Calculated properties

r2SCAN predicts that a-Co66B20P14 (remark: a learned potential made the glass) has a harmonic heat capacity (500 K) of 0.513 J/(g K) and a harmonic heat capacity (600 K) of 0.523 J/(g K).
r2SCAN+rVV10 gives non-crystalline Sb13Te87 (remark: a learned potential made the glass) a Young's modulus of 20.522 GPa, a mean coordination of 2.415, a mean bond length of 2.880 Å and a formation energy of 0.086 eV/atom.